amorphous SiO2 with 4.1 × 10¹⁴ F atoms/cm², etch step (*O)2SiF2 + FNO(g) → (*O)SiF3 + *ONO (FNO breaking the Si-O back bond), Si site with initial bond lengths Si-F 1.56, 1.58 Å and Si-O 1.60, 1.61 Å, breaking the 1.61 Å bond, 1.45 nm² cell; r²SCAN+rVV10 (remark: one patch of a glass that a learned potential made; one site of one small amorphous model; the surface is metastable, as it has a lower form); change in the cell's outward dipole (with the products adsorbed, from the surface before the step) 0.06 e Å
H-terminated Ge(110) (one H per surface Ge atom), etch step (*Ge)(*GeH)2GeH + H2O(g) → (*Ge)(*GeH)GeH(OH) + *GeH2 (H2O breaking the Ge-Ge chain bond), A_cell = 1.36 nm²; r²SCAN+rVV10; change in the cell's outward dipole (at the transition state, from the surface before the step) 0.00 e Å; Hirshfeld charge of the reacting O atom (at the transition state) -0.19 e; Hirshfeld charge of the reacting H atom (at the transition state) 0.03 e; change in the cell's outward dipole (with the products adsorbed, from the surface before the step) -0.01 e Å
Si(100)-2×1 with the dangling bond of every dimer atom saturated by one Cl, etch step (*Si)2(*SiCl)SiCl + HCl(g) → (*Si)2SiCl2 + *SiHCl (HCl breaking the Si-Si dimer bond; doped with P; P in place of a subsurface Si, two bonds from the site), A_cell = 1.18 nm²; r²SCAN+rVV10 (remark: a state is metallic, and so sensitive to the k-mesh; for very heavy doping, and the dopant's effect is uncertain by about 0.1 eV); change in the cell's outward dipole (with the products adsorbed, from the surface before the step) 0.00 e Å
β-Si3N4(0001) with NH2 and NH coverages of 6.0 and 6.0 nm⁻², etch step (*N)2(*NH)ZrF + HF(g) → (*N)2ZrF2···*NH2 (HF adding across the Zr-N back bond (to *NH); Zr in place of the reacting Si atom; the site also has a dative bond to *NH), A_cell = 1.50 nm²; r²SCAN+rVV10; change in the cell's outward dipole (with the products adsorbed, from the surface before the step) -0.16 e Å